Calculated properties

| compound | symmetry | theory | result |
|---|---|---|---|
| Ca2Fe2C3 | C2/m | r2SCAN meta-GGA | free-carrier plasma frequency 3.54 eV; root-mean-square Fermi velocity 4.36 ×10⁵ m/s; ρλ 18.1 ×10⁻¹⁶ Ω m²; ωp,min 1.98 eV; highest plasma frequency ωp in any direction 4.73 eV; resistivity × MFP along the best axis 11.4 ×10⁻¹⁶ Ω m² |
| Ti2PtAl | F-43m | r2SCAN meta-GGA | imaginary part of the dielectric constant due to interband transitions at 0.5 eV 2.4; imaginary part of the dielectric constant due to interband transitions at 0.75 eV 11; imaginary part of the dielectric constant due to interband transitions at 1 eV 22; imaginary part of the dielectric constant due to interband transitions at 1.25 eV 19; imaginary part of the dielectric constant due to interband transitions at 1.5 eV 16; imaginary part of the dielectric constant due to interband transitions at 2 eV 24 |
| La6Ni3Cu | P21/m | r2SCAN meta-GGA | electric field gradient Vzz at Cu -2.39 ×10²¹ V/m²; EFG asymmetry parameter η at the Cu site 0.20; Cu NQCC (absolute value) 12.7 MHz; highest Cu NQR frequency 6.41 MHz |
| C22H26Cd2N8O18 | P-1 | r²SCAN+rVV10 | incompressibility 23 GPa |